formula  symmetry  case  functional  remark  result
PdIrLa$_2$  Fm$\bar{3}$m, No. 225  -  DFT (PBEsol)  -  DOS within ~0.4 eV of E$_F$ 0.605 states/eV per atom
WCr$_4$V$_3$  Im$\bar{3}$m, No. 229  -  DFT (PBEsol)  -  DOS within ~0.4 eV of E$_F$ 0.798 states/eV per atom; mixing energy relative to V$_3$W$_5$ and V$_3$Cr$_5$ in the Im$\bar{3}$m structure 6.859 meV atom⁻¹
SnIn$_2$GeTe$_4$  P2/m, No. 10  -  r2SCAN meta-GGA  -  DOS within ~0.4 eV of E$_F$ 0.385 states/eV per atom
PdTe2  P-3m1  Cl substituting for Te, 1 in 36  optB88-vdW  -  DOS within ~0.4 eV of E$_F$ 0.492 states/eV per atom
B2 InPd  -  substitutional Sb on the In site (Sb$_\text{In}$), 1 in 16  HSE06 hybrid DFT  -  DOS within ~0.4 eV of E$_F$ 0.268 states/eV per atom
HfTe$_3$  P2$_1$/m, No. 11  substitutional Zr on the Hf site (Zr$_\text{Hf}$), 1 in 8  HSE06+D3(BJ)  -  DOS within ~0.4 eV of E$_F$ 0.242 states/eV per atom
fluorite-type Al$_2$Pt  Fm$\bar{3}$m, No. 225  substitutional Li on the Al site (Li$_\text{Al}$), 1 in 16  HISS  -  DOS within ~0.4 eV of E$_F$ 0.327 states/eV per atom
Mo$_4$WN$_5$  P$\bar{6}$m2, No. 187  substitutional O on the N site (O$_\text{N}$) (site 3 of 3), 1 in 20  HSE06 hybrid DFT  -  DOS within ~0.4 eV of E$_F$ 0.393 states/eV per atom
NbS  P-3m1  Pb substituting for Nb, 1 in 18  r2SCAN+SOC  -  DOS within ~0.4 eV of E$_F$ 0.558 states/eV per atom
SrCr4Se8  R-3m  -  DFT (PBEsol)  -  DOS within ~0.4 eV of E$_F$ 0.530 states/eV per atom; degree of spin polarisation around E$_F$ 86.01 %; maximum site-projected spin moment 2.683 μ_B
NiPdHf$_2$Si$_4$  Pm, No. 6  substitutional Ge on the Si site (Ge$_\text{Si}$) (site 4 of 4), 1 in 16  DFT (PBEsol)  -  DOS within ~0.4 eV of E$_F$ 0.469 states/eV per atom
GaNbTiC  P6$_3$mc, No. 186  neutral Ga interstitial (Ga$_\text{i}$), 32-atom cell  vdW-DF2  -  DOS within ~0.4 eV of E$_F$ 0.393 states/eV per atom
Ni$_7$CoNb$_4$  P$\bar{3}$m1, No. 164  -  r2SCAN meta-GGA  -  DOS within ~0.4 eV of E$_F$ 1.324 states/eV per atom
La6SiP2S3  C2/m  neutral La vacancy (next to 2 P, 3 S and 1 Si), 36-atom cell  SOGGA  doubtful  DOS within ~0.4 eV of E$_F$ 0.298 states/eV per atom
CoHf$_3$  Cmcm, No. 63  -  DFT-LDA  -  DOS within ~0.4 eV of E$_F$ 1.191 states/eV per atom
Ga$_5$Zn$_3$  R$\bar{3}$m, No. 166  neutral Ga-site vacancy (V$_\text{Ga}$) (next to 6 Ga), 32-atom cell  HSE06 hybrid DFT  -  DOS within ~0.4 eV of E$_F$ 0.304 states/eV per atom
La8As3PS4  R-3m  -  r2SCAN meta-GGA  -  DOS within ~0.4 eV of E$_F$ 0.384 states/eV per atom
AlCo$_2$Si$_2$  P$\bar{3}$m1, No. 164  substitutional Mo on the Al site (Mo$_\text{Al}$), 1 in 6  DFT (PBEsol)  -  DOS within ~0.4 eV of E$_F$ 0.364 states/eV per atom
Ga$_3$Rh$_4$Sc  Pmmm, No. 47  neutral Rh-site vacancy (V$_\text{Rh}$) (next to 6 Ga, 6 Rh and 2 Sc), 32-atom cell  HSE06 hybrid DFT  -  DOS within ~0.4 eV of E$_F$ 0.260 states/eV per atom
RuMnYC$_2$  I$\bar{4}$m2, No. 119  -  r2SCAN meta-GGA  doubtful: it relaxed to a cell whose proportions differ from the given one's by over 8%  DOS within ~0.4 eV of E$_F$ 0.413 states/eV per atom; degree of spin polarisation around E$_F$ -14.44 %; maximum site-projected spin moment 2.527 μ_B
CoFe$_6$Si  P4/mmm, No. 123  neutral Si-site vacancy (V$_\text{Si}$), 32-atom cell  DFT (PBEsol)  -  DOS within ~0.4 eV of E$_F$ 0.884 states/eV per atom; degree of spin polarisation around E$_F$ -12.73 %; total magnetic moment per cell 59.59 μ_B; maximum site-projected spin moment 2.417 μ_B
AlAg$_2$Pd$_3$  C2/m, No. 12  neutral Ag-site vacancy (V$_\text{Ag}$) (site 2 of 3), 36-atom cell  DFT (PBEsol)  -  DOS within ~0.4 eV of E$_F$ 0.274 states/eV per atom
TaNb4Se2S2  C2/m  P substituting for S, 1 in 6  DFT (PBEsol)  -  DOS within ~0.4 eV of E$_F$ 0.503 states/eV per atom
CaSr$_7$Sb$_2$As$_2$  Imma, No. 74  far pair  r2SCAN meta-GGA  -  DOS within ~0.4 eV of E$_F$ 0.453 states/eV per atom; pair interaction energy (negative = attractive) -0.042 eV